Computed values

DFT (r2SCAN) run on amorphous 75.8SnO₂·24.2In₂O₃ (remark: a learned potential made the glass) finished: static dielectric constant = 17.0
r2SCAN+rVV10 run on amorphous 44.6In₂O₃·33.9Ga₂O₃·21.4SnO₂ (remark: a learned potential made the glass) finished: density = 6.309 g/cm³, Young's modulus = 114 GPa, mean coordination of the cations = 5.26, mean bond length = 2.056 Å, formation energy = -1.86 eV/atom
DFT (r2SCAN) run on amorphous 68.2SiO₂-17.6La₂O₃-14.1CaO (mol%) (remark: a learned potential made the glass) finished: static dielectric constant = 10.6
r2SCAN with HSE06's shift run on a-Ge₂₉Sb₂₆Te₁₈Se₂₇ (remark: a learned potential made the glass) finished: refractive index at 1550 nm = 4.505
r2SCAN with HSE06's shift run on amorphous 86.9Ta₂O₅·13.1SiO₂ (remark: a learned potential made the glass) finished: computed Tauc gap = 4.72 eV, refractive index at 633 nm = 2.053
DFT (r2SCAN) run on W₇₃B₂₇ metallic glass (remark: a learned potential made the glass) finished: density = 16.84 g/cm³, mean coordination = 11.9, mean bond length = 2.685 Å, formation energy = 0.132 eV/atom
DFT (r2SCAN) run on Co₅₃Fe₁₃B₃₄ metallic glass (remark: a learned potential made the glass) finished: density = 7.773 g/cm³, mean coordination = 11.8, mean bond length = 2.334 Å, formation energy = -0.0412 eV/atom
r2SCAN+rVV10 run on a-Ga₂₂Ge₁₇Si₂₉Te₃₂ (remark: a learned potential made the glass) finished: density = 4.698 g/cm³, Young's modulus = 52.1 GPa, mean coordination = 3.54, mean bond length = 2.534 Å, formation energy = 0.0108 eV/atom
DFT (r2SCAN) run on a-Si₃₆B₂₁N₁₆H₂₇ (density 2.413 g/cm³) (remark: a learned potential made the glass) finished: static dielectric constant = 14.0
DFT (r2SCAN) run on amorphous 43.9Al₂O₃-31.6Ta₂O₅-24.6SiO₂ (mol%) (remark: a learned potential made the glass) finished: static dielectric constant = 9.65
DFT (r2SCAN) run on a-Si₀.₆₂Al₀.₃₈O₁.₂₇₂N₀.₃₅₉ (remark: a learned potential made the glass) finished: static dielectric constant = 6.39
r2SCAN+rVV10 run on a-Al₀.₇₈La₀.₂₂O₀.₈₇₉N₀.₄₁₄ (remark: a learned potential made the glass) finished: density = 4.101 g/cm³, Young's modulus = 138 GPa, mean coordination of the cations = 4.82, mean bond length = 2.067 Å, formation energy = -2.68 eV/atom